Simulation summary

With ωB97M-V//PBE0-D3(BJ), we obtain for the gas-phase reaction FeCpI(CO)2 → FeCp(CO)2 + I (remark: unsure, as CCSD(T) disagrees) a bond dissociation enthalpy, ΔH_298 of 188.3 kJ mol⁻¹, a ΔG (298 K, 1 bar) of 146 kJ mol⁻¹, a ΔG (500 K, 1 bar) of 116 kJ mol⁻¹ and a ΔG (700 K, 1 bar) of 86 kJ mol⁻¹. Calculations on the bimolecular surface reaction of Zn(C2H5)2 and MoO2Br2 adsorbates to Zn(C2H5)2Br and MoO2Br adsorbates on the (110) face of molybdenum with r2SCAN+rVV10//rev-vdW-DF2 (remark: the same calculation in rev-vdW-DF2 missed its lab check; no saddle, and the path may rise further; a reactant or product has no intact minimum) yield an energy of the highest point on the proposed path relative to the reactants adsorbed separately of 0.77 eV. With ωB97M-V//ωB97X-D3(BJ), we obtain for the gas-phase reaction e + RuF(CO) → CO⁺ + RuF + 2e (remark: not checked against measurements) a 0 K thermochemical limit for the reaction of 15.89 eV. With PBEsol, we obtain for polar orthorhombic ZrO2 (space group Pca2_1) with 6.25% of the cations replaced by Y and 6.25% by Ta (zero external stress, one Zr28Y2Ta2O64 SQS supercell, one domain, index 1 for the long axis and 3 for the polar axis, pointing along P relative to fluorite) (remark: not checked against measurements) an elastic modulus C11 of 355 GPa, an elastic modulus C22 of 370 GPa, an elastic modulus C33 of 357 GPa, an elastic modulus C23 of 124 GPa, an elastic modulus C13 of 110 GPa and an elastic modulus C12 of 142 GPa. With r2SCAN+rVV10, we obtain for a surface N atom (bonded to H and Si, and to Ir of the adsorbate; accepting an H bond from N; 0.2 Å above the adsorbate-free surface's top heavy atom) beside the adsorbed product of the step N-H* + Ir(acac)3 → N-Ir(acac)2* + Hacac on β-Si3N4(0001) with 6.0 NH2 and 6.0 NH per nm² (coverage 0.67 per nm²) (remark: the product may have lower forms) a nitrogen–hydrogen bond length of 1.01 Å, a nitrogen–silicon bond length of 1.70 Å, a N–Ir bond length to the adsorbate of 2.08 Å and a H···A hydrogen-bond length (accepted from N) of 2.26 Å. Calculations on La-doped wurtzite Al0.67Sc0.33N with La on 8.33% of cation sites ((0001) film, -3% epitaxial strain, one Al28Sc16La4N48 SQS supercell) with r2SCAN (remark: the same calculation in HSE06 missed its lab check) yield a calculated bandgap energy (counting any defect levels) of 3.0 eV. With RPBE, we obtain for interstitial C at the coincidence interface of Si-terminated CoSi2(111) with β-Si3N4(0001) (one solute atom per 0.49 nm², matched at 4:1 surface cells, rotated by 0°, Si3N4 strained by -1.2% and -1.2%) (remark: the same calculation in r2SCAN missed its lab check; an idealized interface, with no sites tried inside the Si3N4; the fracture surfaces are metastable; includes a transfer of charge that parted faces wouldn't have) a ΔW_sep per solute atom (Rice-Wang), solute on the Si3N4 fracture surface, negative for embrittlement of -0.50 eV. Calculations on aqueous [Ce(OH)4(H2O)2] (distorted octahedral, singlet) with B3LYP-D4/C-PCM with no outer waters yield a harmonic frequency of the highest-energy normal mode of 3836 1/cm.